Calculated properties

hafnium(II) chloride [No. 194] by r²SCAN+D4 → rigidity modulus 24 GPa, Young's modulus E 59 GPa